Simulation summary

θ-Al2O3 in C2/m, H migration by the interstitial mechanism, path: the lowest for long-range travel along one line, charge -1 / DFT (PBEsol) (remark: not checked against measurements) / migration energy: 1.14 eV / pressure derivative of the migration barrier, dE_m/dP: 0.0 Å^3 / strain derivative of the migration barrier for biaxial strain in the (001) plane (tensile positive): -11 meV/% / strain derivative of the migration barrier for uniaxial stress along [100] (tensile strain positive): 98 meV/%
Co(CH3NC(CH3)NCH2) adsorbed on Co/Si-terminated CoSi(100) / rev-vdW-DF2 / net Bader charge of the adsorbate: -0.90 e / adsorbate-induced work function change, one adsorbate per 1.17 nm²: -1.14 eV / upper end of the adsorbate's harmonic vibrational spectrum: 3057 1/cm
bare Cu(111), MoOCl4 adsorbed, 0.88 nm² cell / optB88-vdW//r2SCAN+rVV10 (remark: not checked against measurements) / energy of molecular adsorption, with negative values meaning bound: -2.25 eV
an isolated pair of neutral Mn and Te atoms, lowest electronic state found / scalar-relativistic r2SCAN / E(next) − E(lowest) for the electron configurations found at R = 1.1 Å: 0.54 eV / E(next) − E(lowest) for the electron configurations found at R = 1.2 Å: 0.47 eV / E(next) − E(lowest) for the electron configurations found at R = 1.3 Å: 0.08 eV / E(next) − E(lowest) for the electron configurations found at R = 1.4 Å: 0.49 eV / E(next) − E(lowest) for the electron configurations found at R = 1.5 Å: 0.30 eV / E(next) − E(lowest) for the electron configurations found at R = 1.6 Å: 0.49 eV
amorphous HfO2 with 6.7 OH per nm², O atom (bonded to H and C, and to Hf of the surface) of intact adsorbed iPrOH, coverage 0.84 per nm² / PBEsol ΔSCF on r2SCAN+rVV10 geometries (remark: its lab check passed, but had no case like this; one small patch, and a learned potential made the glass) / O 1s XPS peak position on a binding-energy scale zeroed at the adsorbate-free surface's vacuum level and calibrated with one measured line: 537.78 eV / binding energy offset of the oxygen 1s photoemission peak from the substrate's own peak: 3.27 eV
HCl-mediated Sn–O bond scission in aqueous Sn(OH)3-OSn(OH)2CH3 (a molecular model of a tin-oxo photoresist), extra explicit H2O: 3, etchant: 1 mol/L, preassociated, pathway: metal binds incoming ligand first / ωB97M-V/SMD//B3LYP-D4 (remark: this method missed its lab check; includes the metal's uptake of water; the metal may hold too few waters; forms with a further bridge, which can be much lower, were left out) / Gibbs free energy of association of the separated reactants into the reactant complex at 25 °C: -55.4 kJ mol⁻¹ / G(TS1) − G(separated reactants) for Sn–Cl formation at 25 °C: -37.8 kJ mol⁻¹ / Gibbs energy with respect to the infinitely separated reactants of the intermediate with the bond intact and a new group other than water coordinated to the metal at 25 °C: -92.8 kJ mol⁻¹ / Gibbs energy of the Sn–O cleavage transition state (TS2) at 25 °C measured from the reactants at infinite separation: -60.9 kJ mol⁻¹ / product-complex free energy at 25 °C, referenced to the free reactants: -83.7 kJ mol⁻¹
gas-phase dissociative attachment (e + H2NCH2CH2NH2 → NH2 + NH2CH2CH2⁻), parent molecule: ethylenediamine / r2SCAN-D4//ωB97X-D3(BJ) (remark: not checked against measurements) / thermochemical onset at 0 K: 3.22 eV
h-BN-like AlN with 12.5% Ge and 4.17% compensating vacancies on the cation sublattice, constrained to be planar, relaxed lattice parameters and positions (zero stress), one Al40Ge6N48 SQS, no configurational averaging / r2SCAN+rVV10 (remark: not checked against measurements) / a lattice parameter: 3.287 Å / c-axis length: 4.185 Å
otherwise H-covered Si(001)-2×1, reaction SnH3* → SnH* + H2(g) (elimination from an adsorbed fragment; the group's H leaves with one of its own H atoms) at the two atoms of one dimer (Ge-SnH3 and Ge-H), 2.36 nm² cell / RPBE//r2SCAN+rVV10 (remark: not checked against measurements; a higher saddle may lie on the way; the surface rearranged as it relaxed) / energy barrier: 1.31 eV / reverse barrier height with respect to the products in their adsorbed state: 0.80 eV
AlN(10-10) surface with each top-layer Al capped by one NH2 and each top-layer N by one H, band of the bend of NH bonded to three Al (the 2nd highest in wavenumber of 3 such; one mode per cell) at the reacting site after the step N-H* + HfCl4 → N-HfCl3* + HCl, simulation cell of 0.9 nm² / r2SCAN+rVV10 (remark: not checked against measurements; noisy force constants; the product may have lower forms) / absolute IR intensity A per cell (E-field perpendicular to the surface): 3.6 km/mol
amorphous multicomponent oxide with In, Ga and Zn cations in a mole ratio of 4:2:3, In atom (with a share of the trapped electrons; neighbours O at 2.08, 2.19, 2.20 and 2.34 Å; nearest metal In at 2.81 Å; 2.25 Å from the defect) at an O vacancy (charge 0; the missing O was bonded to 4 In; nearest metals In at 2.2 Å, In at 2.2 Å, In at 2.4 Å, In at 2.4 Å and In at 3.1 Å) / DFT (r2SCAN) (remark: such values missed their lab check, which had only other elements; a learned potential made the glass) / C_Q (e²qQ/h) of ¹¹⁵In: -299 MHz / EFG asymmetry parameter η: 0.87
amorphous In-Ga mixed oxide with a molar In-to-Ga ratio of 2:1, In atom (bonded to 4 O and 1 H; to 6 O without the defect; 2.01 Å from the defect) at an O vacancy holding one H (charge +1; as H on metal; the missing O was bonded to 1 In and 2 Ga; nearest metals Ga at 2.1 Å, Ga at 2.5 Å, In at 3.1 Å, Ga at 3.2 Å and Ga at 3.6 Å) / DFT (r2SCAN) (remark: not checked against measurements; a learned potential made the glass; without the cell's charged background, about 0.2 eV higher per unit of positive charge; with the core hole its sign may differ) / ΔEB(In 1s, initial state) with respect to the pristine-film In average: 0.34 eV / ΔEB(In 1s, initial state) with respect to the same site in the defect-free cell: 0.44 eV